First-principles data

| compound | space group | functional | density of states within about 0.2 eV of the Fermi energy [states/eV per atom] |
|---|---|---|---|
| MoRh$_3$Zn$_2$ | P4/mmm, tetragonal | OFR2 | 0.619 |